Computed values

| Formula | Symmetry | Functional | Remark | Result |
|---|---|---|---|---|
| Bi$_{4}$RuBr$_{2}$ | C2/m | r²SCAN+rVV10 | - | in-plane electron effective mass 0.84 m0; conduction-band density-of-states effective mass 0.92 m0; conduction-band effective DOS at 300 K 2.2e+19 per cm³; gap to the next-higher conduction band 0.28 eV; effective mass of a hole (m*$_{h}$) 3.2 m0; hole mass m$_{h}$ along the layers 2.1 m0 |
| Ni$_{5}$Fe$_{3}$ | Cmmm | r2SCAN meta-GGA | - | Fe 3d PDOS at E$_{F}$ (states/eV/Fe atom) 0.39; Ni 3d PDOS at E$_{F}$ (states/eV/Ni atom) 0.44 |
| SnAu$_{6}$Cu$_{2}$ | C2/m | r2SCAN meta-GGA | - | E$_{f}$ 0.00 eV per atom |
| Ga$_{5}$AgMg$_{6}$ | Cmmm | r2SCAN meta-GGA | metallic, and in good metals electrons carry most of the heat | bulk-to-shear modulus ratio 2.26; longitudinal sound velocity 4.48 km/s; shear sound velocity 2.36 km/s; mean sound speed 2.64 km/s; Debye temperature 298 K; κ$_{min}$ 0.74 W/m·K |
| Ba2NiAsN | P4/mmm | r2SCAN meta-GGA | - | reflectance at 450 nm 31 %; reflectance at 550 nm 43 %; reflectance at 633 nm 44 %; reflectance at 650 nm 44 % |
| rhombohedral K2Pr2IrO7 | R-3c | r2SCAN meta-GGA | - | total magnetic moment without the 4f contribution 0.00 μB per formula unit |
| K4Ca(CN2)3 | Im-3m | r²SCAN shifted to the HSE06 gap | - | optical absorption edge at 10 μm⁻¹ (direct transitions only) 5.34 eV; direct absorption coefficient at 589 nm 0.00 per μm; η$_{max}$ of an ideal 0.5 μm thick solar cell (direct transitions only) 0.0 % |
| CrBaS$_{2}$ | P4/nmm | r2SCAN meta-GGA | - | Cr quadrupolar coupling constant C$_{Q}$ (absolute value) 14.2 MHz; highest Cr NQR frequency 7.11 MHz |